[HSE] monoclinic FO₃SSb (space group P2₁/m, #11): calculated smallest direct gap = 5.122 eV, hole mass (harmonic mean over directions) = 1.648 m_e
[evGW0@PBEsol] orthorhombic N₃WY (space group Ama2, #40): calculated smallest direct gap = 2.900 eV